Simulation summary

At the hybrid DFT (HSE06) level, Na2TlOsBr8 (P2/m) shows a computed least direct gap of 1.03 eV.
At the hybrid DFT (HSE06) level, KRu2(P2O7)2 (P-1) shows a computed least direct gap of 0.50 eV.